| crystal | space group | method | remark | formation energy [eV per atom] |
|---|---|---|---|---|
| Ru3Mn8Nb | P3m1, trigonal | r2SCAN-L | doubtful: it includes the strain energy of another functional's geometry | -0.01 |